When Sr3Cu4Zn4 in Immm is calculated with r²SCAN, the R(450 nm) is 65 %, the R(550 nm) is 69 %, the R(633 nm) is 72 % and the R(650 nm) is 73 %.
We ran r²SCAN on WMnPd6 in P4/mmm and found that its R(450 nm) is 63 %, its R(550 nm) is 64 %, its R(633 nm) is 64 % and its R(650 nm) is 64 %.
When CaIn2SnBi2 in Pmc21 is calculated with r2SCAN+rVV10, the R(450 nm) is 67 %, the R(550 nm) is 67 %, the R(633 nm) is 67 % and the R(650 nm) is 67 %.
When Sr4TlSb3O in I4/mcm is calculated with r2SCAN+rVV10, the R(450 nm) is 36 %, the R(550 nm) is 35 %, the R(633 nm) is 42 % and the R(650 nm) is 43 %.